Simulation summary

Crystal	Space group	Case	Functional	Remark	Lowest zone-center optical phonon frequency (negative if imaginary) [cm⁻¹]
C12H14Ru	P212121	at 4.5 GPa	r²SCAN+D3(BJ)	-	54.59
UIrSi2 (uranium iridium silicide)	Immm	-	r2SCAN	doubtful	68.29
BaSr2SnO	P4/mmm	-	PBEsol	-	63.33
KNi2Te2 (potassium nickel telluride)	I4/mmm	-	LDA	-	18.33